Computed values

Q: What does r2SCAN + T-matrix and Boltzmann transport give for K_Al in wurtzite AlN (charge state -2, free-carrier scattering neglected, defect concentration 1 × 10²⁰ cm⁻³, T = 300 K, RTA) (remark: this method missed its lab check on dopants that give free carriers; the defect's scattering is probably a little low)?
A: The phonon frequency (below which 50% of the heat is carried) is 3.3 THz and the phonon mean free path (below which 50% of the heat is carried) is 130 nm.

Task: estimate the B2GP-PLYP-D3(BJ)//ωB97X-D3(BJ) result for gaseous Si(iPr)F2 (name: difluoro(isopropyl)silicon) (remark: not checked against measurements).
Answer: vertical ionization energy 8.54 eV, adiabatic ionization energy 7.37 eV, vertical electron affinity 0.94 eV and anion vertical detachment energy 2.14 eV

Task: estimate the r²SCAN result for an In atom (bonded to 6 O; 3.97 Å from the defect) at an O vacancy holding one H (charge +1; as H on metal; the missing O was bonded to 3 In; nearest metals In at 1.9 Å, In at 2.0 Å, In at 2.9 Å, In at 3.6 Å and In at 3.7 Å) in In2O3 in the amorphous phase (remark: not checked against measurements; a learned potential made the glass; without the cell's charged background, about 0.2 eV higher per unit of positive charge; with the core hole its sign may differ).
Answer: initial-state In 1s binding-energy shift (relative to its element's mean in the defect-free film) -0.35 eV and initial-state In 1s binding-energy shift (relative to the same atom without the defect) 0.10 eV

Task: estimate the ωB97M-V//r2SCAN+rVV10 result for the reaction O-H* + RuCp2 → O-Ru(C5H5)* + CpH (RuCp2 = bis(cyclopentadienyl)ruthenium) at a full inhibitor layer of trimethoxy(propyl)silane (bound by Si(nPr)(OMe)3 + H* → SiC5H13O2* + CH4O; 2.8 per nm²) on a-SiO2 (4.1 OH/nm²) (1.45 nm² surface unit cell) (remark: not checked against measurements; from a constrained structure, not a true saddle; one patch of a glass that a learned potential made; the slab has a lower form).
Answer: transition-state energy (relative to the separated reactants) 5.01 eV, activation barrier (from the adsorbed state) 5.58 eV and shift of the transition-state energy by the inhibitor (inhibited less uninhibited surface, each at its best site) 4.20 eV

Task: estimate the rev-vdW-DF2//r2SCAN+rVV10 result for SiH3(NiPr2) adsorbed on fluorinated monoclinic ZrO2(-111), with 18.0 F per nm² (coverage 0.75 per nm², intact) (remark: not checked against measurements; the surface is metastable, as it has a lower form; a bond of the surface opens).
Answer: adsorption energy (negative if bound) -0.77 eV

Q: What does scalar-relativistic r2SCAN give for a free pair of neutral cesium and thallium atoms (spin-polarized (unrestricted), lowest state found)?
A: The expectation value of S² (0.9 Å apart) is 2.02, the expectation value of S² (1 Å apart) is 2.02, the expectation value of S² (1.1 Å apart) is 2.02, the expectation value of S² (1.2 Å apart) is 2.02, the expectation value of S² (1.3 Å apart) is 2.02 and the expectation value of S² (1.4 Å apart) is 2.01.

Q: What does ωB97M-V/SMD//B3LYP-D4 give for the aqueous-phase reaction between Si(OH)2(NH2)2 and H2O forming NH3 and Si(OH)3(NH2) (purely implicit solvation in pure water, undissociated molecules at 1 M) (remark: checked against only a few measurements)?
A: The Gibbs energy of reaction at 25 °C is -47.7 kJ/mol and the electronic energy of reaction is -37.2 kJ/mol.

Q: What does optB88-vdW//rev-vdW-DF2 give for the reaction Mo(C6H6)2* → Mo(C6H6)* + C6H6* on Mo(110) precovered with 11.4 H per nm² (1.75 nm² cell) (remark: the same calculation in rev-vdW-DF2 missed its lab check on clean surfaces' barriers; the clean surface's value is doubtful; DFT didn't follow the whole path; it binds differently on the clean surface)?
A: The energy of the transition state less that on the clean surface, both relative to the gas is 1.37 eV.

Task: estimate the r²SCAN result for SiC (polytype 3C, space group F-43m, dopant Al, Si-site dopant occupancy 3.7%, concentration 1.8×10²¹ cm⁻³) (neutral dopants in a periodic supercell, undoped r2SCAN lattice parameters, without SOC) (remark: the same calculation in HSE06 missed its lab check).
Answer: calculated change in the band gap on doping (between the host-like band edges) -0.046 eV

Task: estimate the r2SCAN+rVV10 result for a full inhibitor layer of trichloro(propyl)silane (bound by Si(nPr)Cl3 → SiC3H7* + 3 Cl*) on bare W(110) surface (supercell area 1.48 nm², surface density 1.3 molecules per nm²).
Answer: diameter of the widest opening once the most weakly held molecule is removed 6.2 Å, fraction of the surface covered by the molecules' van der Waals spheres 0.71, diameter of the widest opening 2.8 Å and mean height of the molecules' top atoms above the surface 5.7 Å

Q: What does ωB97M-V/SMD//B3LYP-D4 with no outer waters give for [AuCl3(OH)]⁻(aq) (S = 0 state in square-planar geometry)?
A: The Wiberg bond order from Au to Cl is 0.45 and the Wiberg bond order from Au to hydroxide is 0.45.

Q: What does ωB97M-V//ωB97X-D3(BJ) give for the gas-phase dissociation SiH2(OMe)⁻ → SiH2⁻ + OCH3 (remark: not checked against measurements)?
A: The dissociation energy at 0 K is 3.96 eV.